First-principles data

1. Zn/Mo co-doped rocksalt GaN with 25% Zn and 8.33% Mo on the cation sites, zero external stress, random alloy modelled by one Ga₃₂Zn₁₂Mo₄N₄₈ SQS: HSE06 on r2SCAN+rVV10 geometries (remark: the same calculation in r2SCAN+rVV10 missed its lab check; an electronic state is unsure; a structure has almost no gap, so the k-mesh may be too coarse) energy relative to the wurtzite phase 677.0 meV per formula unit